clean NiSi(010) (Pnma setting, b the shortest axis), surface Ni atom (bonded to 5 Si, and to Al of the adsorbate; 0.1 Å below the adsorbate-free surface's top heavy atom) beside intact adsorbed AlEt3, adsorbed at an areal density of 0.89/nm² by r2SCAN+rVV10 (remark: the thin slab distorts; the surface is metastable, as it has a lower form; at best metastable, as a reacted form is lower) → minimum Ni–Si bond length 2.27 Å, longest Ni–Si bond 2.53 Å, length of the Ni-Al bond to the adsorbed species 2.59 Å